Within r²SCAN, the monoclinic V12O29(401) surface [C2/m, #12] (O (out of VO) termination above O, V (out of VO) and O) is found to have a specific surface energy of 0.2 J/m^2. the cubic SrCaAuBi(110) surface [F-43m, #216] (SrCaAuBi termination above SrCaAuBi) was studied in r²SCAN+rVV10, where its specific surface energy equals 0.7 J/m^2. Within r²SCAN, the monoclinic BaCaCoN2(100) surface [C2/m, #12] (N termination above Ba) (remark: The ionisation energy lies outside the usual range, so it may be wrong) is found to have a specific surface energy of 0.6 J/m^2. the tetragonal KInTe2(211) surface [I4/mcm, #140] (KIn termination above Te) was studied in r²SCAN+rVV10, where its specific surface energy equals 0.4 J/m^2. the cotunnite-type calcium hydride(100) surface [Pnma, #62] (H termination above H and Ca) was studied in r²SCAN, where its specific surface energy equals 0.6 J/m^2. Within r²SCAN, the orthorhombic Y4Mg2C(110) surface [Cmmm, #65] (a half layer of Y termination above Mg) is found to have a specific surface energy of 1.1 J/m^2. Within r²SCAN+rVV10, the orthorhombic Rb2AgNbS4(001) surface [Fddd, #70] (Rb termination above 2 S) is found to have a specific surface energy of 0.2 J/m^2. Within r²SCAN, the (10-12) surface of SmCuSi [P63/mmc] (ending in CuSi over 2 Sm) is found to have a specific surface energy of 1.3 J/m^2. A (001) slab of orthorhombic BaY2CuO5 (Y211) [Pnma, #62] (Cu termination above 2 O) was studied in r²SCAN, where its specific surface energy equals 1.4 J/m^2. The (10-14) surface of Ba3ZnO4 [R-3c] (ending in Ba over O) was studied in r²SCAN, where its specific surface energy equals 0.7 J/m^2. The (010) surface of BaRhIn2 [Cmcm] (ending in Ba over 2 In) was studied in r²SCAN, where its specific surface energy equals 0.7 J/m^2. The (001) surface of Ba2CrO3F [P4/nmm] (ending in F over Ba) was studied in r²SCAN+U, where its specific surface energy equals 0.3 J/m^2. Within r²SCAN+rVV10, the (100) surface of Ag2HgSnTe2Se2 [C2] (ending in half a plane of Ag over Te) is found to have a specific surface energy of 0.3 J/m^2. Within r²SCAN, the β-niobium oxynitride(100) surface (O termination above Nb) is found to have a specific surface energy of 1.3 J/m^2. Within r²SCAN+rVV10, the (101) surface of BiIn2S4 [Imma] (ending in half a plane of In over In and 4 S) is found to have a specific surface energy of 0.3 J/m^2. the monoclinic Ba3Cu2Ag4(100) surface [C2/m, #12] (a half layer of Ba termination above Ag) was studied in r²SCAN, where its specific surface energy equals 0.7 J/m^2. Within r²SCAN, the trigonal Ta10Ga6C(10-11) surface [P-31m, #162] (Ta termination above TaGa) is found to have a specific surface energy of 2.6 J/m^2. The (103) surface of Sr3Nb2O7 [I4/mmm] (ending in half a plane of O over Sr) was studied in r²SCAN, where its specific surface energy equals 1.1 J/m^2. Within r²SCAN, the monoclinic Cu3AsSe2S2(100) surface [C2, #5] (a half layer of Cu termination above SeS) is found to have a specific surface energy of 0.4 J/m^2. Within r²SCAN, the rhombohedral Rb4Au7Sn2(01-12) surface [R-3m, #166] (Au termination above 2 Rb) is found to have a specific surface energy of 0.4 J/m^2. Within r²SCAN+rVV10, the β-cesium tin iodide(001) surface (a half layer of SnI2 termination above CsI) is found to have a specific surface energy of 0.2 J/m^2. Within r²SCAN, the (021) surface of HfGe2 [Cmcm] (ending in Ge over Ge and Hf) is found to have a specific surface energy of 1.0 J/m^2. The (010) surface of Na5MnO4 [Pmn21] (ending in 2 Na over Na) was studied in r²SCAN+U, where its specific surface energy equals 0.6 J/m^2. Within r²SCAN, the (041) surface of YRhB4 [Pbam] (ending in 2 B over B) is found to have a specific surface energy of 1.9 J/m^2.